diamond cubic Si [Fd-3m], Sn on Si's site next to interstitial H, charge 0, spin 1/2, about C3v symmetry, nucleus: Si with 3 Si at 2.34 to 2.35 Å and 1 Sn at 2.55 Å, 2.55 Å from the atom with the most spin, mean of 3 alike
functional: HSE06
remark: this charge is never the stable one; sensitive to the k-mesh; the isotropic part lacks core polarization
isotropic ²⁹Si hyperfine coupling a: -4.38 MHz
axial ²⁹Si hyperfine coupling b (A∥ = a + 2b): -3.88 MHz